First-principles data

We ran r2SCAN+rVV10 on melt-quenched amorphous Si$_{0.935}$N$_{0.065}$:H (23 at.% H, 2.195 g/cc) (remark: a learned potential made the glass) and found that its harmonic phonon specific heat at 500 K is 0.967 kJ/(kg K) and its harmonic phonon specific heat at 600 K is 1.01 kJ/(kg K).
We ran r2SCAN+rVV10 on melt-quenched amorphous SiB$_{0.065}$N$_{0.234}$ (2.387 g/cc) (remark: a learned potential made the glass) and found that its harmonic phonon specific heat at 500 K is 0.883 kJ/(kg K) and its harmonic phonon specific heat at 600 K is 0.917 kJ/(kg K).
When a-Co-B (15 at.% B, balance Co) is calculated with r²SCAN (remark: a learned potential made the glass), the harmonic phonon specific heat at 100 K is 0.229 kJ/(kg K), the harmonic phonon specific heat at 150 K is 0.319 kJ/(kg K), the harmonic phonon specific heat at 200 K is 0.371 kJ/(kg K), the harmonic phonon specific heat at 250 K is 0.403 kJ/(kg K), the harmonic phonon specific heat at room temperature is 0.423 kJ/(kg K) and the harmonic phonon specific heat at 400 K is 0.446 kJ/(kg K).
We ran r²SCAN on a-Fe-Ni-P (17 at.% Ni and 14 at.% P, balance Fe) (remark: a learned potential made the glass; some cells are partly ordered) and found that its harmonic phonon specific heat at 500 K is 0.456 kJ/(kg K) and its harmonic phonon specific heat at 600 K is 0.461 kJ/(kg K).
When a-Fe-P-B (19 at.% P and 8 at.% B, balance Fe) is calculated with r²SCAN (remark: a learned potential made the glass), the harmonic phonon specific heat at 100 K is 0.246 kJ/(kg K), the harmonic phonon specific heat at 150 K is 0.346 kJ/(kg K), the harmonic phonon specific heat at 200 K is 0.404 kJ/(kg K), the harmonic phonon specific heat at 250 K is 0.439 kJ/(kg K), the harmonic phonon specific heat at room temperature is 0.462 kJ/(kg K) and the harmonic phonon specific heat at 400 K is 0.487 kJ/(kg K).
We ran r2SCAN+rVV10 on melt-quenched amorphous tantalum lead niobium oxide (Ta$_{0.58}$Pb$_{0.36}$Nb$_{0.06}$O$_{1.96}$) (remark: a learned potential made the glass) and found that its harmonic phonon specific heat at 100 K is 0.133 kJ/(kg K), its harmonic phonon specific heat at 150 K is 0.181 kJ/(kg K), its harmonic phonon specific heat at 200 K is 0.217 kJ/(kg K), its harmonic phonon specific heat at 250 K is 0.244 kJ/(kg K), its harmonic phonon specific heat at room temperature is 0.264 kJ/(kg K) and its harmonic phonon specific heat at 400 K is 0.291 kJ/(kg K).
When melt-quenched amorphous ITZO (In:Sn:Zn = 60:30:10) is calculated with r2SCAN+rVV10 (remark: a learned potential made the glass), the harmonic phonon specific heat at 500 K is 0.430 kJ/(kg K) and the harmonic phonon specific heat at 600 K is 0.443 kJ/(kg K).
When melt-quenched amorphous IGTO (In:Sn:Ga = 64:29:7) is calculated with r2SCAN+rVV10 (remark: a learned potential made the glass), the harmonic phonon specific heat at 500 K is 0.429 kJ/(kg K) and the harmonic phonon specific heat at 600 K is 0.442 kJ/(kg K).
We ran r2SCAN+rVV10 on melt-quenched amorphous Hf$_{28.5}$Al$_{11.6}$O$_{30.5}$N$_{29.3}$ (remark: a learned potential made the glass) and found that its harmonic phonon specific heat at 100 K is 0.115 kJ/(kg K), its harmonic phonon specific heat at 150 K is 0.172 kJ/(kg K), its harmonic phonon specific heat at 200 K is 0.220 kJ/(kg K), its harmonic phonon specific heat at 250 K is 0.258 kJ/(kg K), its harmonic phonon specific heat at room temperature is 0.287 kJ/(kg K) and its harmonic phonon specific heat at 400 K is 0.324 kJ/(kg K).
When melt-quenched amorphous Y$_{32.3}$Al$_{8.6}$O$_{55}$N$_{4.1}$ is calculated with r2SCAN+rVV10 (remark: a learned potential made the glass), the harmonic phonon specific heat at 100 K is 0.197 kJ/(kg K), the harmonic phonon specific heat at 150 K is 0.302 kJ/(kg K), the harmonic phonon specific heat at 200 K is 0.381 kJ/(kg K), the harmonic phonon specific heat at 250 K is 0.437 kJ/(kg K), the harmonic phonon specific heat at room temperature is 0.478 kJ/(kg K) and the harmonic phonon specific heat at 400 K is 0.528 kJ/(kg K).
When melt-quenched amorphous Se-Ge-Ag-Ga (27 at.% Ge, 20 at.% Ag and 19 at.% Ga, balance Se) is calculated with r2SCAN+rVV10 (remark: a learned potential made the glass), the harmonic phonon specific heat at 500 K is 0.302 kJ/(kg K) and the harmonic phonon specific heat at 600 K is 0.303 kJ/(kg K).
We ran r2SCAN+rVV10 on melt-quenched amorphous ITO (Sn:In = 71:29) (remark: a learned potential made the glass) and found that its harmonic phonon specific heat at 500 K is 0.433 kJ/(kg K) and its harmonic phonon specific heat at 600 K is 0.447 kJ/(kg K).
When melt-quenched amorphous Si-Te-Sn (39 at.% Te and 15 at.% Sn, balance Si) is calculated with r2SCAN+rVV10 (remark: a learned potential made the glass), the harmonic phonon specific heat at 500 K is 0.298 kJ/(kg K) and the harmonic phonon specific heat at 600 K is 0.301 kJ/(kg K).
When melt-quenched amorphous (Zr$_{0.67}$Ti$_{0.21}$Hf$_{0.12}$)O$_{2}$ is calculated with r2SCAN+rVV10 (remark: a learned potential made the glass), the harmonic phonon specific heat at 500 K is 0.535 kJ/(kg K) and the harmonic phonon specific heat at 600 K is 0.553 kJ/(kg K).
When melt-quenched amorphous Ta-Ga-O (cation ratio Ta:Ga = 79:21) is calculated with r2SCAN+rVV10 (remark: a learned potential made the glass), the harmonic phonon specific heat at 100 K is 0.134 kJ/(kg K), the harmonic phonon specific heat at 150 K is 0.197 kJ/(kg K), the harmonic phonon specific heat at 200 K is 0.246 kJ/(kg K), the harmonic phonon specific heat at 250 K is 0.283 kJ/(kg K), the harmonic phonon specific heat at room temperature is 0.311 kJ/(kg K) and the harmonic phonon specific heat at 400 K is 0.348 kJ/(kg K).
We ran r2SCAN+rVV10 on amorphous Al61Zr31Hf8 oxide (remark: a learned potential made the glass) and found that its harmonic phonon specific heat at 500 K is 0.667 kJ/(kg K) and its harmonic phonon specific heat at 600 K is 0.697 kJ/(kg K).
When melt-quenched amorphous B$_{0.342}$C$_{0.658}$:H (27 at.% H, 2.213 g/cc) is calculated with r2SCAN+rVV10 (remark: a learned potential made the glass; the glass is under strong stress), the harmonic phonon specific heat at 100 K is 0.164 kJ/(kg K), the harmonic phonon specific heat at 150 K is 0.350 kJ/(kg K), the harmonic phonon specific heat at 200 K is 0.558 kJ/(kg K), the harmonic phonon specific heat at 250 K is 0.773 kJ/(kg K), the harmonic phonon specific heat at room temperature is 0.983 kJ/(kg K) and the harmonic phonon specific heat at 400 K is 1.35 kJ/(kg K).
When amorphous N31H26Si23C20 at 2.621 g/cm³ is calculated with r2SCAN+rVV10 (remark: a learned potential made the glass), the harmonic phonon specific heat at 100 K is 0.188 kJ/(kg K), the harmonic phonon specific heat at 150 K is 0.357 kJ/(kg K), the harmonic phonon specific heat at 200 K is 0.520 kJ/(kg K), the harmonic phonon specific heat at 250 K is 0.670 kJ/(kg K), the harmonic phonon specific heat at room temperature is 0.805 kJ/(kg K) and the harmonic phonon specific heat at 400 K is 1.03 kJ/(kg K).
We ran r2SCAN+rVV10 on melt-quenched amorphous hafnium lanthanum aluminum oxide (Hf$_{0.52}$La$_{0.37}$Al$_{0.11}$O$_{1.76}$) (remark: a learned potential made the glass) and found that its harmonic phonon specific heat at 100 K is 0.139 kJ/(kg K), its harmonic phonon specific heat at 150 K is 0.201 kJ/(kg K), its harmonic phonon specific heat at 200 K is 0.248 kJ/(kg K), its harmonic phonon specific heat at 250 K is 0.282 kJ/(kg K), its harmonic phonon specific heat at room temperature is 0.306 kJ/(kg K) and its harmonic phonon specific heat at 400 K is 0.337 kJ/(kg K).
When melt-quenched amorphous tin aluminum indium oxide (Sn$_{0.49}$Al$_{0.4}$In$_{0.11}$O$_{1.745}$) is calculated with r2SCAN+rVV10 (remark: a learned potential made the glass), the harmonic phonon specific heat at 500 K is 0.544 kJ/(kg K) and the harmonic phonon specific heat at 600 K is 0.566 kJ/(kg K).
We ran r2SCAN+rVV10 on melt-quenched amorphous aluminum boron germanium titanium oxide (Al$_{0.57}$B$_{0.22}$Ge$_{0.16}$Ti$_{0.05}$O$_{1.605}$) (remark: a learned potential made the glass) and found that its harmonic phonon specific heat at 500 K is 0.917 kJ/(kg K) and its harmonic phonon specific heat at 600 K is 0.970 kJ/(kg K).
When melt-quenched amorphous silicon lithium oxide (Si$_{0.67}$Li$_{0.33}$O$_{1.505}$) is calculated with r2SCAN+rVV10 (remark: a learned potential made the glass), the harmonic phonon specific heat at 100 K is 0.301 kJ/(kg K), the harmonic phonon specific heat at 150 K is 0.483 kJ/(kg K), the harmonic phonon specific heat at 200 K is 0.634 kJ/(kg K), the harmonic phonon specific heat at 250 K is 0.757 kJ/(kg K), the harmonic phonon specific heat at room temperature is 0.858 kJ/(kg K) and the harmonic phonon specific heat at 400 K is 1.01 kJ/(kg K).
When amorphous Co82B13Fe5 is calculated with r²SCAN (remark: a learned potential made the glass), the harmonic phonon specific heat at 100 K is 0.230 kJ/(kg K), the harmonic phonon specific heat at 150 K is 0.319 kJ/(kg K), the harmonic phonon specific heat at 200 K is 0.370 kJ/(kg K), the harmonic phonon specific heat at 250 K is 0.401 kJ/(kg K), the harmonic phonon specific heat at room temperature is 0.420 kJ/(kg K) and the harmonic phonon specific heat at 400 K is 0.442 kJ/(kg K).
We ran r2SCAN+rVV10 on melt-quenched amorphous tantalum silicon oxide (Ta$_{0.7}$Si$_{0.3}$O$_{2.35}$) (remark: a learned potential made the glass) and found that its harmonic phonon specific heat at 100 K is 0.141 kJ/(kg K), its harmonic phonon specific heat at 150 K is 0.209 kJ/(kg K), its harmonic phonon specific heat at 200 K is 0.262 kJ/(kg K), its harmonic phonon specific heat at 250 K is 0.304 kJ/(kg K), its harmonic phonon specific heat at room temperature is 0.337 kJ/(kg K) and its harmonic phonon specific heat at 400 K is 0.383 kJ/(kg K).